Computed values

## AuBiO2 (P21/m)
rev-vdW-DF2 results
mean atomic volume: 18 Å^3/atom

## Cd2Ga2Sn3 (C2/c), P-1 order with 75% unlike pairs
r²SCAN results
mean atomic volume: 24 Å^3/atom

## Nb₂ZrPb₃O₉ (Cm, No. 8)
r²SCAN results
mean atomic volume: 14 Å^3/atom

## ordered Ba₀.₅Ca₀.₅Ag₂GeS₄ (P222, No. 16)
GGA-PBEsol results
mean atomic volume: 22 Å^3/atom

## CuPt₈ (I4/mmm, No. 139)
GGA-PBEsol results
mean atomic volume: 15 Å^3/atom

## NiFe₅Cr₂ (I4/mmm, No. 139)
r²SCAN results
remark: doubtful
mean atomic volume: 12 Å^3/atom

## HfPbRb₂Se₄ (P1̄, No. 2), P-1 order
r²SCAN results
mean atomic volume: 30 Å^3/atom

## NiRuPt₂Si₄ (Pm, No. 6)
BLYP results
mean atomic volume: 15 Å^3/atom

## Ti5Li3 (P4/mmm)
GGA-PBEsol results
mean atomic volume: 17 Å^3/atom

## MgSr₂Se₃ (P3̄m1, No. 164)
LDA results
mean atomic volume: 26 Å^3/atom

## ZrVS4 (P-3m1)
LDA results
mean atomic volume: 18 Å^3/atom

## ordered Cd₀.₆Hg₀.₄S₀.₆Te₀.₄ (I4̄m2, No. 119)
vdW-DF3-opt1 results
mean atomic volume: 29 Å^3/atom

## Ni₅Au₃ (I4̄m2, No. 119)
MACE-MPA-0 (machine-learned potential) results
mean atomic volume: 14 Å^3/atom

## ordered GaSe₀.₇₅S₀.₂₅ (P6₃mc, No. 186), at 4.5 GPa
HSE06+D3 results
mean atomic volume: 22 Å^3/atom

## AgIr₈ (I4/mmm, No. 139)
SevenNet-l3i5 (machine-learned potential) results
mean atomic volume: 15 Å^3/atom

## InCdRbI₄Br₂ (C2, No. 5), -1.5% biaxial strain in the (001) plane
PET-MAD-S 1.6 (machine-learned potential) results
mean atomic volume: 42 Å^3/atom